We ran HSE06 on r2SCAN geometries on an In atom (with a share of the trapped electrons; neighbours O at 2.06, 2.14 and 2.17 Å; nearest metal In at 2.84 Å; 1.57 Å from the defect) at an O vacancy with one H 4.2 Å away (charge -1; as H on metal; the missing O was bonded to 2 In and 1 Zn; the metals nearest to the vacant site are In at 1.6 Å, In at 1.8 Å, Zn at 2.2 Å, Zn at 2.6 Å and In at 3.4 Å) in low-density a-InGaZnO4 model with ρ = 5.24 g·cm⁻³ (remark: such values missed their lab check, which had only other elements; a learned potential made the glass; metals trap two of the electrons, and in HSE06 such forms are almost never as stable as charge +1) and found that its ¹¹⁵In C_Q is 315 MHz and its ηQ is 0.29.
We ran LAK on r2SCAN geometries on an In atom (bonded to 5 O; 3.12 Å from the defect) at interstitial H (charge +1; as a hydroxyl; nearest metals Zn at 2.4 Å, Ga at 2.5 Å, In at 2.6 Å, In at 2.8 Å and In at 2.9 Å) in amorphous InGaZnO_x (In/Ga/Zn molar ratio 4/1/1) (remark: such values missed their lab check, which had only other elements; a learned potential made the glass) and found that its ¹¹⁵In C_Q is 104 MHz.